| Compound | Symmetry | System | measured | Functional | Remark | Result |
|---|---|---|---|---|---|---|
| CdAlBiTe | R3m | - | - | PBEsol | - | G-modulus 18 GPa; Young's modulus (Y) 48 GPa |
| RbZnSn$_{3}$ | Cmcm | - | - | r²SCAN | - | intrinsic resistivity at 300 K 20.7 μΩ·cm |
| Na$_{2}$CoGeO$_{4}$ | Pmn2$_{1}$ | - | - | r2SCAN+U | - | density 3.77 g/cm3; E$_{hull}$ (compound itself excluded from the hull) 28 meV per atom |
| La5S7 | C2/m | - | - | r²SCAN | - | G-modulus 30 GPa; Young's modulus (Y) 79 GPa |
| wolframite-type MnMoO4 | P2/c | - | - | r2SCAN+U+rVV10 | - | G-modulus 47 GPa; Young's modulus (Y) 126 GPa |
| zincochromite (zinc chromite) | - | - | density 5.393 g/cm³ (spinel, X-ray density) | r²SCAN | - | density 5.38 g/cm3; E$_{hull}$ (compound itself excluded from the hull) -57 meV per atom; energy of cohesion 5.09 eV/atom |
| LiLa$_{4}$CuO$_{8}$ | Cmmm | - | - | r²SCAN | with a line 84% as strong at 121 cm⁻¹ | frequency of the most intense infrared-active mode 284 cm⁻¹ |
| LiScVO$_{4}$ | Imma | - | - | r²SCAN | - | κ-weighted median phonon MFP (r2SCAN, BTE, 300 K) 14.5 nm; r2SCAN BTE 4ph share of heat-carrying phonon scattering at room temperature 9.0 % |
| LaMgGa | P-62m | - | - | PBEsol | - | density 5.23 g/cm3; E$_{hull}$ (compound itself excluded from the hull) -48 meV per atom; DOS(E$_{F}$) 0.26 per eV per atom |
| LaNi$_{4}$Pt | Cmmm | (221) surface | - | r²SCAN | - | specific surface energy 1.83 J/m2 |
| MnPtTeO$_{6}$ | P-31c | - | - | r2SCAN+U | - | formation energy per atom -1.28 eV/atom |
| PaAs | Fm-3m | - | - | r²SCAN | - | magnetization M 0.00 μB per atom |